Simulation summary

Within LC-ωPBE-D3(BJ)/SMD//B3LYP-D4, Y-O bond breaking by H2O2(aq), without O-O scission, in Y2O3 modeled as an Y(OH)2(H2O)-OY(OH)2(H2O) cluster (3 added explicit waters, c(etchant) = 1 mol/L, via initial addition of the new group to the metal) (remark: this method missed its lab check; the metal has fewer neighbors than in many solids, so may react far more easily than its film; the metal may hold too few waters; ωB97M-V's barriers on metals are below measured ones; forms with a further bridge, which can be much lower, were left out) is found to have a ΔG‡ at 25 °C (maximum rise in G from the reactants or any prior minimum) of 49.6 kJ mol⁻¹ and a per-bond log10 TST rate (rate in s⁻¹) for 1 M etchant at T = 25 °C of 4.1. Within PBE0-D3(BJ)/SMD//B3LYP-D4, the hydrolysis of the Ge–H bond in the germanium cluster model GeH(GeH3)2–H in aqueous solution (direct mechanism in pure water, no adduct, 6 extra explicit H2O) (remark: this method missed its lab check; ωB97M-V's barriers for Ge and SiGe are far above those from measured etch rates) is found to have a ΔG‡ at 25 °C (maximum rise in G from the reactants or any prior minimum) of 185.4 kJ mol⁻¹ and a log10(k_Eyring/s⁻¹) per bond at 25 °C in pure water of -19.7.